formula, space group, method, bulk modulus [GPa]
ThAl2SrO6, "I4/mmm, no. 139", r2SCAN, 196